Simulation summary

With DFT (r2SCAN), we obtain for interstitial O at the coincidence interface of Al3Sc(111) with Ru(0001) (one solute atom per 0.87 nm², matched at 3:13 surface cells, rotated by 16.1°, Ru strained by 2.7% and 2.7%) (remark: not checked against measurements; an idealized interface, with no sites tried inside the Ru; the conductor would break within itself first) a free-surface segregation energy from an interstitial site in bulk Al3Sc (negative if bound) (solute on the Ru fracture surface) of -0.16 eV.

Calculations on Al3Sc(111) / TaN(0001) (WC type, N-terminated) coincidence interface containing interstitial C (1 solute per 0.87 nm², 1:4 surface unit cell match, twist angle 0°, TaN strain -1.6% and -1.6%) with DFT (r2SCAN) (remark: not checked against measurements; an idealized interface, with no sites tried inside the TaN; the conductor would break within itself first; the fracture surfaces are metastable) yield an E_seg,FS (interstitial site in bulk Al3Sc, solute on the Al3Sc fracture surface, negative if favourable) of -0.68 eV.

Calculations on interstitial N at the coincidence interface of Al3Sc(111) with two sheets of graphene (one solute atom per 0.87 nm², matched at 3:16 surface cells, rotated by 30°, graphene strained by 1.8% and 1.8%) with r2SCAN+rVV10 (remark: not checked against measurements; an idealized interface, with no sites tried inside the graphene) yield an E_seg,FS (interstitial site in bulk Al3Sc, solute on the Al3Sc fracture surface, negative if favourable) of -0.62 eV.

Calculations on interstitial O at the coincidence interface of Al3Sc(111) with Ti(0001) (one solute atom per 0.87 nm², matched at 1:4 surface cells, rotated by 0°, Ti strained by -1.6% and -1.6%) with DFT (r2SCAN) (remark: not checked against measurements; an idealized interface, with no sites tried inside the Ti; the conductor would break within itself first) yield an E_seg,FS (interstitial site in bulk Al3Sc, solute on the Al3Sc fracture surface, negative if favourable) of -1.66 eV.

Calculations on interstitial F at the metastable form of the coincidence interface of Al3Sc(111) with N-terminated wurtzite AlN(000-1) (1 solute per 1.16 nm², 4:13 surface unit cell match, twist angle 13.9°, AlN strain 3.2% and 3.2%) with DFT (r2SCAN) (remark: not checked against measurements; an idealized interface, with no sites tried inside the AlN; the clean interface may be only metastable; the conductor would break within itself first; the fracture surfaces are metastable; includes a transfer of charge that parted faces wouldn't have) yield an E_seg^FS, interstitial solute from bulk Al3Sc to the AlN fracture surface (negative = bound) of -0.36 eV.